crystal	case	functional	remark	interlayer sliding energy barrier E_b from AbC AcB stacking order [meV per unit cell]	max. interlayer shear stress τ_max leaving AbC BaC stacking order [MPa]
a bilayer of BiTeI (Te-Bi-I from the bottom) sliding from AbC AcB to AbC BaC stacking	sites lettered from the bottom, anions in capitals	r2SCAN+rVV10	not checked against measurements	18.58	251